Calculated properties

dissociation of adsorbed CoF₂ into adsorbed CoF and F on the Co/Si-terminated CoSi(100) surface by rev-vdW-DF2 (remark: this method missed its lab check; no saddle, as the path falls straight to the products) => energy of the proposed path's top above the adsorbed reactant 0.02 eV
the Σ39 (752)[-111] symmetric tilt grain boundary in fcc Ir by PBEsol + Landauer transport (remark: the same calculation in r2SCAN missed its lab check) => specific resistance 0.613 fΩ m², mean electron reflection probability 55.4 %, Landauer conductance per area 0.9031 ×10¹⁵ S/m²
Y₂CoGa₈ (P4/mmm), at the r2SCAN equilibrium geometry by r²SCAN => ballistic conductance per area (across the (001) plane) 0.315 ×10¹⁵ S/m², ballistic conductance per area (across the (100) plane) 0.586 ×10¹⁵ S/m², ballistic conductance per area (across the (110) plane) 0.616 ×10¹⁵ S/m², ballistic conductance per area (across the (101) plane) 0.566 ×10¹⁵ S/m², ballistic conductance per area (across the (111) plane) 0.600 ×10¹⁵ S/m²
amorphous In-Ga-Zn-O (In:Ga:Zn = 3:1:2), O atom (bonded to 4 In; 2.58 Å from the defect) at an O vacancy (charge +2; the missing O was bonded to 4 In; nearest metals In at 2.0 Å, In at 2.3 Å, In at 2.4 Å, In at 2.4 Å and Ga at 3.3 Å) by r²SCAN (remark: such values missed their lab check; a learned potential made the glass; includes a lasting rearrangement of the glass) => quadrupole coupling C_Q of ¹⁷O -2.84 MHz, field-gradient asymmetry η 0.37
reaction Ru(acac)3* → Ru(CH3C(O)CHC(CH2)O)(acac)2* + H* on Ru(0001) precovered with 7.5 H per nm², 1.59 nm² cell, acac: acetylacetonate by harmonic transition-state theory on RPBE//rev-vdW-DF2 (remark: may be too fast, as any rise to the separated fragments isn't counted; the reactant is unbound in this method, so this means little) => log10 of the forward rate constant in s⁻¹ (200 °C) 11.4, log10 of the forward rate constant in s⁻¹ (300 °C) 11.7, log10 of the forward rate constant in s⁻¹ (400 °C) 11.9
isolated system of one neutral nitrogen atom and one neutral scandium atom, lowest-energy state found, with respect to the isolated atoms by scalar-relativistic PBE0 (remark: not checked against measurements) => interaction energy (0.9 Å apart) 34.74 eV, interaction energy (1 Å apart) 18.09 eV, interaction energy (1.1 Å apart) 8.572 eV, interaction energy (1.2 Å apart) 2.935 eV, interaction energy (1.3 Å apart) -0.489 eV, interaction energy (1.4 Å apart) -2.510 eV
freestanding (101)-oriented tetragonal HfO₂ (P42/nmc) thin film with a thickness of 6 cation layers, indexed on a 3.6 × 3.6 × 5.2 Å cell, 1×2 cell, bare, doped with 2 Al for Hf and 1 O vacancy per 89 Å² cell, dopants in the middle layers by one-shot HSE06 on r2SCAN+rVV10 orbitals and geometries (remark: not checked against measurements; the doped film is only metastable; the k-mesh can miss a band edge) => ionisation energy (face with the higher vacuum level) 7.99 eV, ionisation energy (face with the lower vacuum level) 7.80 eV, electron affinity (face with the higher vacuum level) 2.17 eV, electron affinity (face with the lower vacuum level) 1.97 eV, calculated band gap (counting any surface states) 5.82 eV
wurtzite GaN with Lu on 33.3% of the cation sites, (0001) film at +1% biaxial strain, one quasi-random Ga32Lu16N48 cell by DFT-LDA (remark: not checked against measurements) => lattice constant a 3.360 Å, lattice constant c 5.157 Å
first-order saddle point on the gas-phase protolysis pathway from WCl₆ + HI to WCl₅I + HCl, on the singlet surface by ωB97X-D3(BJ) => magnitude of the imaginary frequency 726 cm-1, total Hirshfeld charge on the first reactant's atoms -0.17 e
amorphous In-Zn oxide (In:Zn = 1:5), In atom (neighbours O at 2.11, 2.17, 2.23 and 2.30 Å; H at 1.74 Å; nearest metal Zn at 3.05 Å; 1.74 Å from the defect) at an O vacancy holding two H (charge 0; as two H on metals; the missing O was bonded to 3 In; nearest metals In at 2.0 Å, In at 2.3 Å, In at 2.8 Å, Zn at 3.5 Å and Zn at 3.6 Å) by HSE06 on r2SCAN geometries (remark: such values missed their lab check, which had only other elements; a learned potential made the glass) => quadrupole coupling C_Q of ¹¹⁵In -345 MHz, field-gradient asymmetry η 0.74
wurtzite GaN with 25% Ca and 25% Si on the cation sublattice, cell and ions relaxed to zero stress, single Ga₂₄Ca₁₂Si₁₂N₄₈ SQS cell by r2SCAN+rVV10 => mean Bader charge of Ga 1.64 e, mean Bader charge of Ca 1.45 e, mean Bader charge of Si 3.11 e, mean Bader charge of N -1.96 e
InAl7N8 (Cm), Sb on In's site, an ordered alloy by r²SCAN => distance from the Sb atom to its nearest neighbour, N (charge +2) 1.98 Å, displacement of the Sb atom from the lattice site (charge +2) 0.03 Å, distance from the Sb atom to its nearest neighbour, N (charge +1) 2.06 Å, displacement of the Sb atom from the lattice site (charge +1) 0.09 Å, distance from the Sb atom to its nearest neighbour, N (charge 0) 2.08 Å, displacement of the Sb atom from the lattice site (charge 0) 0.05 Å
Al3Sc (Pm-3m), free-standing 1.89 nm thick (111) film, 8 atomic layers, with 3.5 N atoms/nm² adsorbed in an ordered layer on the top face by RPBE on rescaled r2SCAN geometries => density of states at the Fermi level (per atom of the conductor) 0.345 states/(eV atom)
Lu₂CoGa₈ (P4/mmm), at the r2SCAN equilibrium geometry by GGA-PBEsol => ballistic conductance per area (across the (001) plane) 0.353 ×10¹⁵ S/m², ballistic conductance per area (across the (100) plane) 0.624 ×10¹⁵ S/m², ballistic conductance per area (across the (110) plane) 0.658 ×10¹⁵ S/m², ballistic conductance per area (across the (101) plane) 0.604 ×10¹⁵ S/m², ballistic conductance per area (across the (111) plane) 0.641 ×10¹⁵ S/m²
gaseous CuO2, name: copper dioxide by B2GP-PLYP-D3(BJ)//ωB97X-D3(BJ) (remark: the doublet is spin-contaminated, so the true gap may differ much; a ground state's spin is unsure) => electronic energy of the doublet relative to the quartet 0.12 eV
gaseous GeEt, name: ethylgermanium by ωB97M-V//ωB97X-D3(BJ) => Ge 4p share of the orbital emptied by vertical ionization 94 %, root-mean-square radius of the orbital emptied by vertical ionization 1.7 Å
gaseous Y(SMe)3⁺, doublet, cation of: tris(methanethiolato)yttrium by ωB97X-D3(BJ) => Hirshfeld charge on the Y atom 0.76 e, least positive Hirshfeld charge on one methanethiolato ligand -0.05 e, most positive Hirshfeld charge on one methanethiolato ligand 0.15 e, Hirshfeld spin population on the Y atom 0.01, lowest Hirshfeld spin population on one methanethiolato ligand 0.00, highest Hirshfeld spin population on one methanethiolato ligand 0.52
Σ = 3 (110)/(114)[11̄0] asymmetrical tilt boundary in CsCl-type RuAl by r²SCAN => radius of the largest interstitial hole, to the nearest nucleus 2.09 Å
Ca-doped monoclinic HfO₂ (P21/c) with Ca on 6.25% of cation sites and charge-compensating vacancies on 3.12% of O sites, on a (001) polar-phase template at -2% epitaxial strain, in its own energetically favored orientation, one Hf₃₀Ca₂O₆₂ quasirandom configuration by DFT-LDA (remark: not checked against measurements) => mean static permittivity (at fixed strain) 16.2, static permittivity normal to the film (at fixed strain, with its long axis along the film's normal and its twofold axis in the film's plane) 14.3, mean optical permittivity 4.89, lowest principal static permittivity (at fixed strain) 14.0, middle principal static permittivity (at fixed strain) 17.0, highest principal static permittivity (at fixed strain) 17.6
amorphous In-Ga-Zn-O (In:Ga:Zn = 1:3:2), O atom (bonded to 2 Ga and 1 Zn; 3.03 Å from the defect) at an O vacancy (charge 0; the missing O was bonded to 1 In, 1 Ga and 1 Zn; nearest metals Zn at 1.7 Å, In at 2.0 Å, Ga at 2.6 Å, Zn at 3.2 Å and Ga at 3.6 Å) by LAK on r2SCAN geometries (remark: such values missed their lab check; a learned potential made the glass) => quadrupole coupling C_Q of ¹⁷O 5.07 MHz
otherwise clean Si(001)-(2×1) surface, reaction H* + H* → H2(g) (recombinative desorption) at neighbouring atoms of two dimers in one row (Si-H and Ge-H), 2.36 nm² supercell by transition-state theory on rev-vdW-DF2//r2SCAN+rVV10 (remark: r2SCAN+rVV10 missed its lab check on barriers; the reference surface relaxed to a lower form) => log10 of the rate constant of crossing the barrier in s⁻¹ (400 °C) 1.5, log10 of the rate constant of crossing the barrier in s⁻¹ (600 °C) 4.2, log10 of the rate constant of crossing the barrier in s⁻¹ (800 °C) 6.0, log10 of the rate constant of crossing the barrier in s⁻¹ (1000 °C) 7.2
Hf₀.₅Zr₀.₅O₂:Ge (25 cat%) in the monoclinic P21/c phase, cell and ions relaxed to zero stress, single Hf₁₂Zr₁₂Ge₈O₆₄ SQS cell by r2SCAN+rVV10 (remark: not checked against measurements; the monoclinic phase is strongly distorted) => shortest edge of the pseudocubic cell 4.998 Å, middle edge of the pseudocubic cell 5.017 Å, longest edge of the pseudocubic cell 5.362 Å
gaseous TaO(NH2)3, name: triamidooxotantalum by PBE0-D3(BJ)//ωB97X-D3(BJ) (remark: not checked against measurements) => vertical ionization energy 8.78 eV, adiabatic ionization energy 8.79 eV
clean Ru(0001) vs. methylated amorphous SiO₂ as a proxy for SiOCH, with Si-CH₃ and OH densities of 2.8 and 1.4 nm⁻², initial uptake of (2,4-dimethylpentadienyl)(ethylcyclopentadienyl)ruthenium after the inhibitor 3-hexyne (100 Pa; a full layer wherever it stays), precursor pressure at the surface 10 Pa by transition-state theory on optB88-vdW//r2SCAN+rVV10 (no better than guessing on published processes) (remark: r2SCAN+rVV10 missed its lab check on sticking probabilities; first steps on ideal surfaces, not a film's selectivity; one patch of a glass that a learned potential made; the slab may have a lower form; this approach missed its lab check on selectivity; uptake on Ru(0001) is rough; uptake on SiOCH may be too low) => log10 of the uptake rate on Ru(0001) over that on SiOCH (250 °C) -11.4, log10 of the uptake rate on Ru(0001) over that on SiOCH (350 °C) -9.9
V_O + 2H near the interface of a-Al₂O₃ on bixbyite In₂O₃(001), located in bixbyite-type In₂O₃ at a distance of 2.4 Å from interface 1 by HISS (remark: one site in one model; shallow levels aren't counted; the passivant doesn't stay bonded at the defect; a nearby site is lower; a lower state of another sort isn't counted; its depth differs with its charge) => stable charge with the Fermi level at the VBM of bixbyite In2O3 4 e, stable charge with the Fermi level at the CBM of bixbyite In2O3 2 e
a 3-atom Ru cluster on bare GaN(10-10), unreacted with the surface by rev-vdW-DF2 (remark: the same calculation in r2SCAN+rVV10 missed its lab check; the flat form isn't level) => energy of the heaped or upright form less the flat-lying form 0.59 eV
clean TiN (100) facet, reaction Zr(NMe2)4 → C8H23N4Zr* + H* (by C-H scission, on the surface's metal atoms; Zr(NMe2)4 = tetrakis(dimethylamido)zirconium) at a full inhibitor layer of bis(dimethylamino)dimethylsilane (bound by SiMe2(NMe2)2 → SiC4H12N* + C2H6N*; 1.1 per nm²), less one molecule per cell,, surface cell area 1.78 nm² by r2SCAN+rVV10 (remark: its electronic state is in doubt) => reacting C-H distance at the transition state 1.54 Å, reacting H-Ti distance at the transition state 2.11 Å, reacting C-Ti distance at the transition state 3.40 Å
LaRu4B4 (P42/n), r2SCAN structure by HSE06 + Boltzmann transport with a constant mean free path (remark: not checked against measurements) => transverse orbital magnetoresistance Δρ/ρ (averaged over three axes, with field times mean free path at 100 T nm) 2.0 %, transverse orbital magnetoresistance Δρ/ρ (averaged over three axes, with field times mean free path at 1000 T nm) 43 %, longitudinal orbital magnetoresistance Δρ/ρ (averaged over three axes, with field times mean free path at 100 T nm) 0.82 %, longitudinal orbital magnetoresistance Δρ/ρ (averaged over three axes, with field times mean free path at 1000 T nm) 16 %
InSb-I, tin on the indium site by HSE06 + a hydrogenic model with r2SCAN's band mass (remark: an unsure finite-size correction; spin-orbit coupling matters here, and is left out; this method missed its lab check) => transition level above valence band (+1/0) 0.36 eV, transition level below conduction band (+1/0) 0.00 eV
reaction W((CH3)3CN)2(N(CH3)2)* → W((CH3)3CN)(N(CH3)2)* + (CH3)3CN* on W(110) by rev-vdW-DF2 (remark: this method missed its lab check) => activation barrier from the adsorbed reactant 1.01 eV
TaP (I4₁md), substrate-free layer, 1.09 nm thick, parallel to the (112) plane, 10 atomic planes, top and bottom surfaces differ, upper one terminated by Ta by RPBE on rescaled r2SCAN geometries (remark: functionals differ widely on its moments) => largest atomic magnetic moment 0.07 μB, lowest atomic magnetic moment (negative if opposed to the largest) -0.01 μB, net sum of the atomic magnetic moments (per 20-atom cell) 0.12 μB
gaseous Si(OtBu)2⁺, doublet, cation of: bis(tert-butoxo)silicon by ωB97X-D3(BJ) => Hirshfeld charge on the Si atom 0.69 e, Hirshfeld charge on each tert-butoxo ligand 0.15 e, Hirshfeld spin population on the Si atom 0.67, Hirshfeld spin population on each tert-butoxo ligand 0.17